Within r2SCAN, the (11-20) facet of hexagonal-diamond germanium (space group P6_3/mmc) (12.0 Å slab, dangling bonds saturated with H) (remark: doubtful: it includes the strain energy of another functional's geometry) is found to have a surface energy referenced to the bulk and molecular H2 of 0.358 J/m^2.
Within PET-OMAD-S (machine-learned potential), a neutral Zn vacancy in Cu3Zn (space group P-6m2) (36-atom cell, Zn-rich) is found to have an E_f of 0.88 eV.
Within RPBE, a (110) film of AlSb (about 9 Å thick, with P for the outermost Sb) is found to have a CBM depth below vacuum of 4.08 eV.
The (010) facet of ordered NiGe0.5Si0.5 (space group Pmc2_1) (film thickness 16.9 Å) was studied in MACE-MPA-0 (machine-learned potential), where its γ_surf equals 1.86 J/m^2.
Within PW91, the (110) surface of HfZrC2 (space group P4/mmm) (7.0 Å film) is found to have a work function φ of 3.81 eV.
Within PET-OMAD-S+D3(BJ) (machine-learned potential), a sheet of Bi2Sb4Te9 (space group C2/m) (2 layers) is found to have an energy of cleavage of 0.78 J/m^2.
Within BLYP, Rb2PtI6 (space group Fm-3m) is found to have a GH of 5.10 GPa, an E_VRH of 13.55 GPa, a stiffness matrix element C11 of 17.84 GPa, a stiffness matrix element C12 of 10.82 GPa, a stiffness matrix element C44 of 6.55 GPa and a polycrystalline Poisson's ratio ν (Hill average) of 0.328.
Within PBEsol, a two-dimensional structure of ordered W0.5Mo0.5Se2 (space group Pmmn) (3L) is found to have an E_vac − E_VBM of 4.92 eV.
Within HSE06, a two-dimensional structure of InGaSSe is found to have a calculated largest energy gap near the Fermi level of 2.308 eV and a calculated energy gap between occupied and unoccupied states of 2.308 eV.
Within PBEsol, carbon on the phosphorus site (CP) in Y2PF3 (space group Cmmm) (1 in every 4 substituted) is found to have a calculated largest energy gap near the Fermi level of 0.797 eV and a calculated energy gap between occupied and unoccupied states of 0.797 eV.
BaNiS2 (barium nickel sulfide) (space group P4/nmm) was studied in PBE, where its electronic density of states near the Fermi level (within about 0.4 eV) equals 0.569 states/eV per atom.
Pd5InAs (space group P4/mmm) was studied in PBE, where its electronic density of states near the Fermi level (within about 0.4 eV) equals 0.213 states/eV per atom.